Computed values

compound & symmetry & functional & result \\
\hline
Tl$_{2}$KBS$_{3}$ & P2$_{1}$/m, #11 & r2SCAN+rVV10 shifted to the HSE06 gap & refractive index in the long-wavelength limit 2.54; electronic contribution to the dielectric constant 6.44; real part of the complex refractive index at 589 nm 2.83; zero-frequency electronic birefringence Δn(0) 0.363; birefringence at 589 nm 0.620; optical absorption edge at 1 μm⁻¹ (direct transitions only) 2.43 eV \\
LaAlP$_{2}$O$_{8}$ & P$\bar{3}$, #147 & r2SCAN shifted to the HSE06 gap & refractive index in the long-wavelength limit 1.68; electronic contribution to the dielectric constant 2.81; real part of the complex refractive index at 589 nm 1.69; zero-frequency electronic birefringence Δn(0) 0.004; birefringence at 589 nm 0.003; Abbe number 83 \\
AlFrPo$_{2}$ & C2/c, #15 & r2SCAN shifted to the HSE06 gap + spin-orbit coupling & refractive index in the long-wavelength limit 2.51; electronic contribution to the dielectric constant 6.28; real part of the complex refractive index at 589 nm 3.01; zero-frequency electronic birefringence Δn(0) 0.228; birefringence at 589 nm 0.390; optical absorption edge at 1 μm⁻¹ (direct transitions only) 1.93 eV \\
C40H24S2 & P-1 & r2SCAN+rVV10 shifted to the HSE06 gap & refractive index in the long-wavelength limit 2.33; electronic contribution to the dielectric constant 5.43; real part of the complex refractive index at 589 nm 1.39; zero-frequency electronic birefringence Δn(0) 1.141; birefringence at 589 nm 1.925; optical absorption edge at 1 μm⁻¹ (direct transitions only) 1.26 eV \\
P$_{2}$O$_{3}$ & P2$_{1}$, #4 & r2SCAN+rVV10 shifted to the HSE06 gap & refractive index in the long-wavelength limit 1.87; electronic contribution to the dielectric constant 3.51; real part of the complex refractive index at 589 nm 1.92; zero-frequency electronic birefringence Δn(0) 0.162; birefringence at 589 nm 0.190; Abbe number 25 \\
alpha-UNa$_{3}$O$_{4}$ & - & r2SCAN+U shifted to the HSE06 gap & refractive index in the long-wavelength limit 1.81; electronic contribution to the dielectric constant 3.27; real part of the complex refractive index at 589 nm 1.84; zero-frequency electronic birefringence Δn(0) 0.103; birefringence at 589 nm 0.111; Abbe number 35 \\
AgAsF$_{7}$ & Imma, #74 & r2SCAN shifted to the HSE06 gap & refractive index in the long-wavelength limit 1.60; electronic contribution to the dielectric constant 2.57; real part of the complex refractive index at 589 nm 1.72; zero-frequency electronic birefringence Δn(0) 0.437; birefringence at 589 nm 0.690; optical absorption edge at 1 μm⁻¹ (direct transitions only) 3.04 eV \\
NpPa$_{2}$AcO$_{8}$ & I$\bar{4}$m2, #119 & r2SCAN shifted to the HSE06 gap & refractive index in the long-wavelength limit 2.62; electronic contribution to the dielectric constant 6.84; real part of the complex refractive index at 589 nm 1.73; zero-frequency electronic birefringence Δn(0) 0.128; birefringence at 589 nm 0.171; optical absorption edge at 1 μm⁻¹ (direct transitions only) 1.13 eV \\
TbPm$_{2}$Cs$_{3}$Se$_{6}$ & C2/m, #12 & r2SCAN+rVV10 shifted to the HSE06 gap & refractive index in the long-wavelength limit 2.29; electronic contribution to the dielectric constant 5.24; real part of the complex refractive index at 589 nm 2.44; zero-frequency electronic birefringence Δn(0) 0.084; birefringence at 589 nm 0.120; Abbe number 9.9 \\
BaCo$_{2}$P$_{2}$O$_{8}$ & R$\bar{3}$, #148 & r2SCAN+U shifted to the HSE06 gap & refractive index in the long-wavelength limit 1.75; electronic contribution to the dielectric constant 3.05; real part of the complex refractive index at 589 nm 1.77; zero-frequency electronic birefringence Δn(0) 0.010; birefringence at 589 nm 0.010; Abbe number 53 \\
TiPuRbCl$_{6}$ & C2/c, #15 & r2SCAN+U+rVV10 shifted to the HSE06 gap & refractive index in the long-wavelength limit 1.80; electronic contribution to the dielectric constant 3.22; real part of the complex refractive index at 589 nm 1.44; zero-frequency electronic birefringence Δn(0) 0.250; birefringence at 589 nm 0.726; optical absorption edge at 1 μm⁻¹ (direct transitions only) 1.66 eV \\
RaBiO2Br & Cmcm & r2SCAN+rVV10 shifted to the HSE06 gap & refractive index in the long-wavelength limit 2.03; electronic contribution to the dielectric constant 4.11; real part of the complex refractive index at 589 nm 2.08; zero-frequency electronic birefringence Δn(0) 0.114; birefringence at 589 nm 0.126; Abbe number 26 \\
BaLaMgSbO6 & F-43m & r2SCAN shifted to the HSE06 gap & refractive index in the long-wavelength limit 1.96; electronic contribution to the dielectric constant 3.85; real part of the complex refractive index at 589 nm 2.00; Abbe number 42; optical absorption edge at 1 μm⁻¹ (direct transitions only) 5.26 eV; computed onset energy in excess of the band gap E$_{g}$ 0.02 eV \\
SnPtO$_{4}$ & Cmmm, #65 & r2SCAN shifted to the HSE06 gap & refractive index in the long-wavelength limit 2.32; electronic contribution to the dielectric constant 5.39; real part of the complex refractive index at 589 nm 2.42; zero-frequency electronic birefringence Δn(0) 0.268; birefringence at 589 nm 0.293; optical absorption edge at 1 μm⁻¹ (direct transitions only) 2.87 eV \\
UMoO5 & C2/c & r2SCAN+U shifted to the HSE06 gap & refractive index in the long-wavelength limit 3.40; electronic contribution to the dielectric constant 11.6; real part of the complex refractive index at 589 nm 1.93; zero-frequency electronic birefringence Δn(0) 1.649; birefringence at 589 nm 1.970; optical absorption edge at 1 μm⁻¹ (direct transitions only) 0.75 eV \\
InScPb$_{2}$Br$_{8}$ & P2/m, #10 & r2SCAN+rVV10 shifted to the HSE06 gap & refractive index in the long-wavelength limit 2.16; electronic contribution to the dielectric constant 4.69; real part of the complex refractive index at 589 nm 2.33; zero-frequency electronic birefringence Δn(0) 0.104; birefringence at 589 nm 0.208; optical absorption edge at 1 μm⁻¹ (direct transitions only) 2.49 eV \\
SnCs$_{2}$Sb$_{2}$S$_{6}$ & P$\bar{3}$, #147 & r2SCAN+rVV10 shifted to the HSE06 gap & refractive index in the long-wavelength limit 2.40; electronic contribution to the dielectric constant 5.74; real part of the complex refractive index at 589 nm 2.70; zero-frequency electronic birefringence Δn(0) 0.242; birefringence at 589 nm 0.497; optical absorption edge at 1 μm⁻¹ (direct transitions only) 2.14 eV \\
ScAg$_{2}$YS$_{4}$ & P2/m, #10 & r2SCAN shifted to the HSE06 gap & refractive index in the long-wavelength limit 2.61; electronic contribution to the dielectric constant 6.79; real part of the complex refractive index at 589 nm 2.80; zero-frequency electronic birefringence Δn(0) 0.100; birefringence at 589 nm 0.142; optical absorption edge at 1 μm⁻¹ (direct transitions only) 2.97 eV \\
Cs2UTeI5 & I4mm & r2SCAN+U shifted to the HSE06 gap & refractive index in the long-wavelength limit 2.25; electronic contribution to the dielectric constant 5.05; real part of the complex refractive index at 589 nm 2.21; zero-frequency electronic birefringence Δn(0) 0.306; birefringence at 589 nm 0.256; optical absorption edge at 1 μm⁻¹ (direct transitions only) 1.28 eV \\
UInBa$_{2}$O$_{6}$ & I4/m, #87 & r2SCAN+U shifted to the HSE06 gap & refractive index in the long-wavelength limit 2.00; electronic contribution to the dielectric constant 4.00; real part of the complex refractive index at 589 nm 2.04; zero-frequency electronic birefringence Δn(0) 0.014; birefringence at 589 nm 0.015; Abbe number 39 \\
cubic Ba$_2$LuFeO$_6$ & Fm$\bar{3}$m & r2SCAN+U shifted to the HSE06 gap & refractive index in the long-wavelength limit 2.54; electronic contribution to the dielectric constant 6.46; real part of the complex refractive index at 589 nm 2.96; optical absorption edge at 1 μm⁻¹ (direct transitions only) 2.44 eV; computed onset energy in excess of the band gap E$_{g}$ 0.18 eV; optical absorption edge at 10 μm⁻¹ (direct transitions only) 2.55 eV \\
C7H8N2OS & P21/c & r2SCAN+rVV10 shifted to the HSE06 gap & refractive index in the long-wavelength limit 1.78; electronic contribution to the dielectric constant 3.17; real part of the complex refractive index at 589 nm 1.82; zero-frequency electronic birefringence Δn(0) 0.266; birefringence at 589 nm 0.306; Abbe number 24 \\
ZrSrN$_{2}$ & I4$_{1}$/amd, #141 & r2SCAN shifted to the HSE06 gap & refractive index in the long-wavelength limit 3.16; electronic contribution to the dielectric constant 9.98; real part of the complex refractive index at 589 nm 3.01; zero-frequency electronic birefringence Δn(0) 0.429; birefringence at 589 nm 0.380; optical absorption edge at 1 μm⁻¹ (direct transitions only) 0.77 eV \\
RbFr$_{2}$AsI$_{6}$ & Fm$\bar{3}$m, #225 & r2SCAN+rVV10 shifted to the HSE06 gap & refractive index in the long-wavelength limit 2.13; electronic contribution to the dielectric constant 4.52; real part of the complex refractive index at 589 nm 2.30; Abbe number 7.3; optical absorption edge at 1 μm⁻¹ (direct transitions only) 3.07 eV; computed onset energy in excess of the band gap E$_{g}$ 0.00 eV \\